1. α-cristobalite SiO2(101) with 4.9 single silanols per nm², C atom (in a molecule with no bond to the surface; bonded to H, 2 C and Ru; one of 5 alike) of intact adsorbed RuCpEt(CO)2, coverage 0.61 per nm²: HSE06 ΔSCF on r²SCAN+rVV10 geometries (remark: its lab check passed, but had no case like this) core-level C 1s binding energy (from the vacuum level of the adsorbate-free surface, calibrated to one measured line) 290.77 eV
2. bare, unpassivated (001) surface of the monoclinic polymorph of HfO2, C atom (bonded to 3 H and Al; one of 2 alike) of intact adsorbed AlMe2(OiPr), adsorbate coverage of 0.95 per nm²: PBEsol ΔSCF on r²SCAN+rVV10 geometries (remark: its lab check passed, but had no case like this; the surface is metastable, as it has a lower form; at best metastable, as a reacted form is lower; a bond of the surface opens) core-level C 1s binding energy (from the vacuum level of the adsorbate-free surface, calibrated to one measured line) 288.61 eV